Mn2As3 [R-3c, rhombohedral] | r2SCAN meta-GGA | mean Bader effective charge QB of Mn: 0.76 e | mean Bader effective charge QB of As: -0.51 e
GaTiSc [P4/nmm, tetragonal] | r2SCAN meta-GGA | mean Bader effective charge QB of Sc: 1.50 e | mean Bader effective charge QB of Ti: 0.60 e | mean Bader effective charge QB of Ga: -2.10 e